Computed values

Pb<sub>3</sub>MgS<sub>4</sub> [R-3m, No. 166] / DFT (PBEsol) / mean atomic volume 23.6 Å³ per atom